Calculated properties

Task: estimate the PBE+D3(BJ) result for an ultrathin sheet of InGaSeTe (bilayer, 180° twist, Se on top of Te) (remark: doubtful).
Answer: EA 4.49 eV

Q: What does RPBE+D3 give for a sheet of Bi2Te3 (two layers, parallel, Te over Bi)?
A: The EA is 4.18 eV.

Task: estimate the PBE+D3(BJ) result for a sheet of SnSSe (two layers, turned 180°, Se over Sn) (remark: doubtful).
Answer: EA 5.66 eV

Task: estimate the HSE06@PBE result for an ultrathin sheet of SnSb2Te4 (180°-twisted bilayer, Te-on-Te stacking).
Answer: EA 4.09 eV

Q: What does HSEsol give for a sheet of MoSSe (two layers, turned 180°, S over Mo) (remark: doubtful)?
A: The EA is 3.52 eV.

Task: estimate the PBE+D3 result for an ultrathin sheet of indium monoselenide (InSe) (bilayer, parallel stacking, Se over Se).
Answer: EA 4.55 eV

Task: estimate the PBE+D3(BJ) result for an ultrathin sheet of Cd2AsI (remark: doubtful).
Answer: EA 3.85 eV

Q: What does r2SCAN+D3(BJ) give for an ultrathin sheet of cadmium bromide (CdBr2) (180°-twisted bilayer, Br-on-Br stacking)?
A: The EA is 3.77 eV.

Task: estimate the HSE06 result for an ultrathin sheet of bismuth(III) selenide (Bi2Se3).
Answer: EA 4.87 eV

Task: estimate the vdW-DF-cx result for a sheet of GaS (two layers, turned 180°, S over Ga).
Answer: EA 3.99 eV

Task: estimate the r2SCAN+D3(BJ) result for a sheet of InGaS2 (two layers, turned 180°, S over Ga) (remark: doubtful).
Answer: EA 4.18 eV

Q: What does LDA give for an ultrathin sheet of ordered InSe0.5S0.5 (bilayer, parallel stacking, Se over S) (remark: doubtful)?
A: The EA is 5.23 eV.